DFT results

Compound; System; Theory; Remark; ⁶⁷Zn quadrupole coupling C_Q (eQV_zz/h) [MHz]
a-InGaZnO₄ (low density, 5.53 g/cc); Zn atom (bonded to 4 O at 1.90 to 2.10 Å), defect-free, quenched sample 8; r²SCAN with semicore states; "such values missed their lab check; a learned potential made the glass"; 25.4